First-principles data

According to PBEsol ΔSCF on r²SCAN geometries, a Hf atom (bonded to 5 O at 1.95 to 2.43 Å; 4.1 Å from the defect's centre; 2.7 Å into the monoclinic HfO2(001) from the electrode's outer plane) at a Ti vacancy (in the electrode's outer plane) in a stack of m-HfO<sub>2</sub>(001) between two Ti<sub>3</sub>AlC(001) contacts (remark: atoms' shifts narrowly missed their lab check; one small model of the interface; atoms move off their sites; the stack's own moments are left out; a final state screened by an electron from the metal, up to 1 eV under the poorly screened one; the oxide's binding energies are probably too high) has a Fermi-referenced Hf 4f binding energy of the solid minus the vacuum-referenced value for HfF<sub>4</sub> gas of -8.97 eV.